{"compound": "amorphous In-Ga-Zn oxide (In:Ga:Zn = 4:1:1)", "system": "O atom (bonded to 2 In and 1 Zn; 3.12 Å from the defect) at interstitial H (charge +1; as a hydroxyl; nearest metals Ga at 2.6 Å, In at 2.6 Å, In at 2.8 Å, In at 3.0 Å and In at 3.3 Å)", "method": "HSE06 on r2SCAN geometries", "remark": "such values missed their lab check; a learned potential made the glass; the structure isn't a minimum in HSE06; includes a lasting rearrangement of the glass", "¹⁷O C_Q [MHz]": 4.63}
{"compound": "non-crystalline Ga-Zn oxide of metal composition Ga:Zn = 2:1", "system": "O atom (bonded to 3 Ga; 2.47 Å from the defect) at an O vacancy holding one H (charge +1; as H on metal; the missing O was bonded to 3 Ga; nearest metals Ga at 1.6 Å, Ga at 2.2 Å, Ga at 2.7 Å, Zn at 3.2 Å and Ga at 3.5 Å)", "method": "r2SCAN", "remark": "such values missed their lab check; a learned potential made the glass", "¹⁷O C_Q [MHz]": 5.24, "ηQ": 0.46}
{"compound": "non-crystalline In-Zn oxide of metal composition In:Zn = 1:5", "system": "O atom (bonded to 1 In and 4 Zn at 1.93 to 2.33 Å), melt-quench model no. 3, without defects", "method": "r2SCAN with semicore states", "remark": "such values missed their lab check; a learned potential made the glass", "¹⁷O C_Q [MHz]": -1.54}
{"compound": "amorphous In-Ga-Zn oxide (In:Ga:Zn = 3:2:1)", "system": "O atom (bonded to 2 In and 2 Zn; 3.30 Å from the defect) at interstitial H (charge -1; as a hydroxyl; nearest metals In at 2.6 Å, Zn at 2.6 Å, In at 2.7 Å, Ga at 2.8 Å and Ga at 3.0 Å)", "method": "r2SCAN", "remark": "such values missed their lab check; a learned potential made the glass; it may ionize in a larger cell; metals trap two of the electrons, and in HSE06 such forms are almost never as stable as charge +1", "¹⁷O C_Q [MHz]": 3.06, "ηQ": 0.42}
{"compound": "a-InGaZnO4 (low density, 4.75 g/cc)", "system": "O atom (bonded to 2 In and 1 Ga; 3.99 Å from the defect) at interstitial H (charge +1; as a hydroxyl; nearest metals Ga at 2.4 Å, Zn at 2.6 Å, In at 2.7 Å, Ga at 3.2 Å and Zn at 3.3 Å)", "method": "r2SCAN", "remark": "such values missed their lab check; a learned potential made the glass; includes a lasting rearrangement of the glass", "¹⁷O C_Q [MHz]": 6.40, "ηQ": 0.21}
{"compound": "amorphous 5:1:3 indium-gallium-zinc oxide", "system": "O atom (bonded to 3 In and 1 Zn; 1.85 Å from the defect) at an O vacancy (charge +2; the missing O was bonded to 2 In and 2 Zn; nearest metals In at 2.1 Å, Zn at 2.4 Å, In at 2.5 Å, Zn at 2.7 Å and Zn at 2.9 Å)", "method": "LAK on r2SCAN geometries", "remark": "such values missed their lab check; a learned potential made the glass; includes a lasting rearrangement of the glass", "¹⁷O C_Q [MHz]": 2.61}
{"compound": "amorphous 1:2:1 indium-gallium-zinc oxide", "system": "O atom (bonded to 1 In, 1 Ga and 1 Zn; 4.00 Å from the defect) at interstitial H (charge -1; as H on metal; nearest metals Ga at 1.6 Å, Ga at 1.8 Å, Ga at 2.8 Å, In at 3.0 Å and Ga at 3.2 Å)", "method": "HSE06 on r2SCAN geometries", "remark": "such values missed their lab check; a learned potential made the glass; usually not the lowest form at this charge", "¹⁷O C_Q [MHz]": 5.57}
{"compound": "amorphous 3:1:1 indium-gallium-zinc oxide", "system": "O atom (bonded to 1 In, 1 Ga and 2 Zn at 1.87 to 2.27 Å), melt-quench model no. 5, without defects", "method": "LAK on r2SCAN geometries", "remark": "such values missed their lab check; a learned potential made the glass", "¹⁷O C_Q [MHz]": 2.46}